Computed values

rhombohedral LiFePb₂O₆ (R3); r2SCAN (remark: doubtful: the run may have ended in a false, metastable or unconverged electronic or spin state); E_form -1.3 eV/atom
monoclinic SnGeSb₄Te₈ (Pm); r2SCAN+rVV10; unit cell dimension a 7.419 Å; unit cell dimension b 4.287 Å; cell length c 14.30 Å
(112̄0)-oriented hexagonal Ba₄IrCuZn₂ surface (P6̄m2), 6.6 Å film; PET-OMat-S (machine-learned potential); surface formation energy 0.4 J/m2
Ru2As3P (Pm), Bi substituting for P, 1 in 4; r2SCAN; unit cell dimension a 5.429 Å; unit cell dimension b 3.001 Å; cell length c 6.203 Å; average bond length at the dopant site (4 nearest neighbors) 2.624 Å; volumetric strain based on volume per atom 3.470 %
(100)-oriented tetragonal Rb₂NaLaF₆ surface (I4/m), 9.5 Å film; PBEsol; average nearest-neighbour interatomic distance 2.321 Å; extent of the slab's atomic coordinates along the surface normal 8.940 Å; smallest interatomic separation 2.165 Å
Al3Ga5N4P4 (P1); GW (G₀W₀@r2SCAN); calculated bandgap energy 1.4 eV
wurtz-stannite MgCu₂SiSe₄, W at the Si position, 25% W; LDA; total magnetic moment per cell 2 Bohr magnetons; maximum local spin moment 1.409 Bohr magnetons
tetragonal Sn₂TiO₄ (P4₂/mbc), Se at the Sn position, 1 in 8; HSE06; cell length c 5.845 Å; average bond length at the dopant site (3 nearest neighbors) 2.130 Å; volumetric strain based on volume per atom 1.879 %
HfSTe, two-dimensional structure; r2SCAN; CBM depth below vacuum 4.8 eV
tetragonal Ru₆IrAg (P4/mmm), neutral Ag monovacancy, 32-atom cell, from the pure elements; vdW-DF-cx (remark: doubtful: it includes the strain energy of another functional's geometry); defect formation energy 1.7 eV
SiGe (C2/m), (001) surface, 6.7 Å film, hydrogen-capped; PBEsol; closest contact distance among atoms other than hydrogen 2.368 Å
ReO3-type scandium fluoride, Pb at the Sc position, 1 in 8; r2SCAN; total magnetic moment per cell 1 Bohr magnetons; maximum local spin moment 0.266 Bohr magnetons